Computed values

## hydroxylated α-cristobalite SiO₂(101) (single silanols, 4.9 OH/nm²), band of the symmetric C-H stretch of CH3 bonded to O (2 modes per cell) at the reacting site after the step O-Hf(OMe)3* + H2O → O-Hf(OH)(OMe)2* + MeOH (earlier: Hf(OMe)4 monomer binds at O-H and loses OMe as MeOH), 1.6 nm² cell
rev-vdW-DF2 results
remark: the product may have lower forms
mean length of the bonds involved in the stretch: 1.104 angstrom